Formula, Case, Theory, Remark, Result
gas-phase oxidative addition of GeH4 to RhCl(CO)2 to form RhH(GeH3)Cl(CO)2, -, transition-state theory with Eckart tunneling on PBE0-D3(BJ)//ωB97X-D3(BJ), "the same calculation in ωB97M-V missed its lab check on rates; in ωB97M-V at 300 °C it's limited by collisions, so only an upper bound; overstated, as the saddle lies below the reactants; may be far slower at low pressure", log10 of the high-pressure-limit rate constant (cm³ molecule⁻¹ s⁻¹) at 100 °C -9.5; log10 of the high-pressure-limit rate constant (cm³ molecule⁻¹ s⁻¹) at 200 °C -9.5; log10 of the high-pressure-limit rate constant (cm³ molecule⁻¹ s⁻¹) at 300 °C -9.4; log10 of the high-pressure-limit rate constant (cm³ molecule⁻¹ s⁻¹) at 400 °C -9.5
MoF6 + In(CH3)3 → Mo(CH3)F5 + In(CH3)2F (gas-phase ligand exchange), -, transition-state theory with Eckart tunneling on PW6B95-D3(BJ)//ωB97X-D3(BJ) (ωB97X-V for some structures), not checked against measurements; the pair may be trapped as a complex, log10 of the high-pressure-limit rate constant (cm³ molecule⁻¹ s⁻¹) at 100 °C -18.8; log10 of the high-pressure-limit rate constant (cm³ molecule⁻¹ s⁻¹) at 200 °C -18.1; log10 of the high-pressure-limit rate constant (cm³ molecule⁻¹ s⁻¹) at 300 °C -17.6; log10 of the high-pressure-limit rate constant (cm³ molecule⁻¹ s⁻¹) at 400 °C -17.2
the gas-phase protolysis Ru(MeCp)2 + N2H4 → Ru(NH2NH)(MeCp) + MeCpH, MeCpH: 1-methylcyclopentadiene, transition-state theory with Eckart tunneling on ωB97M-V//ωB97X-D3(BJ), "this method missed its lab check on rates; part of the path wasn't followed, so the barrier may be higher", log10 of the high-pressure-limit rate constant (cm³ molecule⁻¹ s⁻¹) at 100 °C -43.2; log10 of the high-pressure-limit rate constant (cm³ molecule⁻¹ s⁻¹) at 200 °C -37.2; log10 of the high-pressure-limit rate constant (cm³ molecule⁻¹ s⁻¹) at 300 °C -33.2; log10 of the high-pressure-limit rate constant (cm³ molecule⁻¹ s⁻¹) at 400 °C -30.4
reaction of TaI5 with SiHCl3 to form Ta(SiCl3)I4 and HI in the gas phase, -, transition-state theory with Eckart tunneling on PBE0-D3(BJ)//ωB97X-D3(BJ), not checked against measurements, log10 of the high-pressure-limit rate constant (cm³ molecule⁻¹ s⁻¹) at 100 °C -29.5; log10 of the high-pressure-limit rate constant (cm³ molecule⁻¹ s⁻¹) at 200 °C -26.6; log10 of the high-pressure-limit rate constant (cm³ molecule⁻¹ s⁻¹) at 300 °C -24.8; log10 of the high-pressure-limit rate constant (cm³ molecule⁻¹ s⁻¹) at 400 °C -23.4
Sn(CH3)2Cl2 + Al(CH3)3 → Sn(CH3)3Cl + Al(CH3)2Cl (gas-phase ligand exchange), -, transition-state theory with Eckart tunneling on ωB97M-V//ωB97X-D3(BJ), "not checked against measurements; overstated, as the saddle lies below the reactants", log10 of the high-pressure-limit rate constant (cm³ molecule⁻¹ s⁻¹) at 100 °C -17.0; log10 of the high-pressure-limit rate constant (cm³ molecule⁻¹ s⁻¹) at 200 °C -16.6; log10 of the high-pressure-limit rate constant (cm³ molecule⁻¹ s⁻¹) at 300 °C -16.4; log10 of the high-pressure-limit rate constant (cm³ molecule⁻¹ s⁻¹) at 400 °C -16.1
TiHCl3 + SiH4 → TiH2Cl2 + SiH3Cl (gas-phase ligand exchange), -, transition-state theory with Eckart tunneling on PW6B95-D3(BJ)//ωB97X-D3(BJ), not checked against measurements, log10 of the high-pressure-limit rate constant (cm³ molecule⁻¹ s⁻¹) at 100 °C -25.9; log10 of the high-pressure-limit rate constant (cm³ molecule⁻¹ s⁻¹) at 200 °C -23.3; log10 of the high-pressure-limit rate constant (cm³ molecule⁻¹ s⁻¹) at 300 °C -21.6; log10 of the high-pressure-limit rate constant (cm³ molecule⁻¹ s⁻¹) at 400 °C -20.3
the gas-phase oxidative addition Mo(EtCp)2 + CH4 → MoH(EtCp)2(CH3), -, transition-state theory with Eckart tunneling on ωB97M-V//ωB97X-D3(BJ), "this method missed its lab check on rates; needs a change of spin, so may be far slower; another path, which needs no crossing of spins, may set the rate; may be far slower at low pressure", "log₁₀ k_∞ at 100 °C (singlet PES, k_∞ in cm³ molec⁻¹ s⁻¹) -23.9; log₁₀ k_∞ at 200 °C (singlet PES, k_∞ in cm³ molec⁻¹ s⁻¹) -21.9; log₁₀ k_∞ at 300 °C (singlet PES, k_∞ in cm³ molec⁻¹ s⁻¹) -20.5; log₁₀ k_∞ at 400 °C (singlet PES, k_∞ in cm³ molec⁻¹ s⁻¹) -19.5"
ReCl5 + BH3 → ReHCl4 + BH2Cl (gas-phase ligand exchange), -, transition-state theory with Eckart tunneling on PW6B95-D3(BJ)//ωB97X-D3(BJ) (ωB97X-V for some structures), "not checked against measurements; overstated, as the saddle lies below the reactants; strong spin-orbit coupling is left out", log10 of the high-pressure-limit rate constant (cm³ molecule⁻¹ s⁻¹) at 100 °C -11.1; log10 of the high-pressure-limit rate constant (cm³ molecule⁻¹ s⁻¹) at 200 °C -11.3; log10 of the high-pressure-limit rate constant (cm³ molecule⁻¹ s⁻¹) at 300 °C -11.3; log10 of the high-pressure-limit rate constant (cm³ molecule⁻¹ s⁻¹) at 400 °C -11.4
the gas-phase reaction Hf(CH3O)(MeCp)2(CH3) + cyclo[OSiH2OSiH2] → Hf(OSiH2OSiH2(cyclo[C(CH3)CHCHCHCH]))(CH3O)(MeCp)(CH3), second reactant: a molecular model of a siloxane ring of two Si; surface modeled: silica, transition-state theory with Eckart tunneling on PBE0-D3(BJ)//ωB97X-D3(BJ), not checked against measurements, log10 of the high-pressure-limit rate constant (cm³ molecule⁻¹ s⁻¹) at 100 °C -23.9; log10 of the high-pressure-limit rate constant (cm³ molecule⁻¹ s⁻¹) at 200 °C -22.1; log10 of the high-pressure-limit rate constant (cm³ molecule⁻¹ s⁻¹) at 300 °C -20.9; log10 of the high-pressure-limit rate constant (cm³ molecule⁻¹ s⁻¹) at 400 °C -20.0
MoH(O)2Br + SiH4 → MoH2(O)2 + SiH3Br (gas-phase ligand exchange), -, transition-state theory with Eckart tunneling on PW6B95-D3(BJ)//ωB97X-D3(BJ), not checked against measurements, log10 of the high-pressure-limit rate constant (cm³ molecule⁻¹ s⁻¹) at 100 °C -24.9; log10 of the high-pressure-limit rate constant (cm³ molecule⁻¹ s⁻¹) at 200 °C -22.4; log10 of the high-pressure-limit rate constant (cm³ molecule⁻¹ s⁻¹) at 300 °C -20.8; log10 of the high-pressure-limit rate constant (cm³ molecule⁻¹ s⁻¹) at 400 °C -19.7
the gas-phase oxidative addition W(CO)5 + H2S → WH(SH)(CO)5, -, transition-state theory with Eckart tunneling on PBE0-D3(BJ)//ωB97X-D3(BJ), "the same calculation in ωB97M-V missed its lab check on rates; overstated, as the saddle lies below the reactants; may be far slower at low pressure", log10 of the high-pressure-limit rate constant (cm³ molecule⁻¹ s⁻¹) at 100 °C -10.0; log10 of the high-pressure-limit rate constant (cm³ molecule⁻¹ s⁻¹) at 200 °C -10.5; log10 of the high-pressure-limit rate constant (cm³ molecule⁻¹ s⁻¹) at 300 °C -10.9; log10 of the high-pressure-limit rate constant (cm³ molecule⁻¹ s⁻¹) at 400 °C -11.1
protonolysis reaction RuF5(g) + CH3CH2OH(g) → Ru(CH3CH2O)F4(g) + HF(g), -, transition-state theory with Eckart tunneling on PW6B95-D3(BJ)//ωB97X-D3(BJ), "the same calculation in ωB97M-V missed its lab check on rates; in ωB97M-V at 300 °C it's limited by collisions, so only an upper bound; overstated, as the saddle lies below the reactants", log10 of the high-pressure-limit rate constant (cm³ molecule⁻¹ s⁻¹) at 100 °C -9.4; log10 of the high-pressure-limit rate constant (cm³ molecule⁻¹ s⁻¹) at 200 °C -9.4; log10 of the high-pressure-limit rate constant (cm³ molecule⁻¹ s⁻¹) at 300 °C -9.4; log10 of the high-pressure-limit rate constant (cm³ molecule⁻¹ s⁻¹) at 400 °C -9.3
the gas-phase insertion Nb(CH3)3Cl2 + SiCl2 → Nb(SiCl2CH3)(CH3)2Cl2, -, transition-state theory with Eckart tunneling on CCSD(T)//ωB97X-D3(BJ), "the same calculation in ωB97M-V missed its lab check on rates; a lower saddle may exist; may be far slower at low pressure; its basis overbinds saddles with such heavy atoms, so the barrier is probably too low", log10 of the high-pressure-limit rate constant (cm³ molecule⁻¹ s⁻¹) at 100 °C -17.0; log10 of the high-pressure-limit rate constant (cm³ molecule⁻¹ s⁻¹) at 200 °C -16.5; log10 of the high-pressure-limit rate constant (cm³ molecule⁻¹ s⁻¹) at 300 °C -16.2; log10 of the high-pressure-limit rate constant (cm³ molecule⁻¹ s⁻¹) at 400 °C -15.9
the gas-phase oxygen transfer PtCl2(CO)2 + N2O → PtOCl2(CO)2 + N2, -, transition-state theory with Eckart tunneling on PBE0-D3(BJ)//ωB97X-D3(BJ), "the same calculation in ωB97M-V missed its lab check on rates; a lower saddle may exist; needs a change of spin, so may be far slower; a path in another spin may be far faster; strong spin-orbit coupling is left out; a far lower saddle may exist", log10 of the triplet-channel high-pressure limiting rate coefficient in cm³ molecule⁻¹ s⁻¹ at 100 °C -55.7; log10 of the triplet-channel high-pressure limiting rate coefficient in cm³ molecule⁻¹ s⁻¹ at 200 °C -46.5; log10 of the triplet-channel high-pressure limiting rate coefficient in cm³ molecule⁻¹ s⁻¹ at 300 °C -40.5; log10 of the triplet-channel high-pressure limiting rate coefficient in cm³ molecule⁻¹ s⁻¹ at 400 °C -36.3
gas-phase oxidative addition Rh(C2H4)2(acac) + HF → RhH(C2H4)2(acac)F, acac: acetylacetonate, transition-state theory with Eckart tunneling on r2SCAN-D4//ωB97X-D3(BJ), the same calculation in ωB97M-V missed its lab check on rates; may be far slower at low pressure, log10 of the high-pressure-limit rate constant (cm³ molecule⁻¹ s⁻¹) at 100 °C -29.2; log10 of the high-pressure-limit rate constant (cm³ molecule⁻¹ s⁻¹) at 200 °C -25.8; log10 of the high-pressure-limit rate constant (cm³ molecule⁻¹ s⁻¹) at 300 °C -23.5; log10 of the high-pressure-limit rate constant (cm³ molecule⁻¹ s⁻¹) at 400 °C -21.8
MoI4 + SiH2Cl2 → MoHI3 + SiHCl2I (gas-phase ligand exchange), -, transition-state theory with Eckart tunneling on PBE0-D3(BJ)//ωB97X-D3(BJ) (ωB97X-V for some structures), not checked against measurements, log10 of the high-pressure-limit rate constant (cm³ molecule⁻¹ s⁻¹) at 100 °C -25.2; log10 of the high-pressure-limit rate constant (cm³ molecule⁻¹ s⁻¹) at 200 °C -23.0; log10 of the high-pressure-limit rate constant (cm³ molecule⁻¹ s⁻¹) at 300 °C -21.5; log10 of the high-pressure-limit rate constant (cm³ molecule⁻¹ s⁻¹) at 400 °C -20.5